1. intermetallic Ta3Pd2 (I4/mmm): DFT-PBEsol compression modulus 219 GPa
2. vanadium iridium telluride VIr2Te6 (C2/m): SevenNet-0 (machine-learned potential) compression modulus 52 GPa
3. hafnium tantalum carbide HfTa3C2 (P-3m1): HISS compression modulus 256 GPa
4. intermetallic Rh2PtIn (I4/mmm): PET-OMAD-S (machine-learned potential) compression modulus 232 GPa
5. Mg2GeSiO6 (P21/c): SevenNet-l3i5+D3(BJ) (machine-learned potential) compression modulus 205 GPa
6. intermetallic Co4NiCu2 (R3m): EAM (force field) compression modulus 156 GPa
7. Zr2Sn2S7Se (Pm): PET-MAD-S 1.6+D3(BJ) (machine-learned potential) compression modulus 34 GPa
8. intermetallic ZrRuCoAl (Imm2): DFT-PBEsol compression modulus 196 GPa
9. ZrV3Mo2Ge4 (Amm2): DFT-PBEsol compression modulus 183 GPa
10. SnGe2SSe5 (Cm): r2SCAN+D3(BJ) compression modulus 37 GPa
11. intermetallic W2IrPt (P4/mmm): DFT-PBEsol compression modulus 344 GPa
12. rubidium lanthanum thallium bromide RbLaTl2Br6 (R3): DFT-PBEsol compression modulus 13 GPa
13. BaZn2Al2Ga3 (Cm): PET-MAD-S 1.6 (machine-learned potential) compression modulus 56 GPa
14. intermetallic Zr2InGa2 (P4/mbm): PET-OMAD-S (machine-learned potential) compression modulus 103 GPa
15. intermetallic Ni4Cu3 (I4/mmm): DFT-PBEsol compression modulus 201 GPa
16. intermetallic Co3PtPd2 (P3m1): DFT-PBEsol compression modulus 229 GPa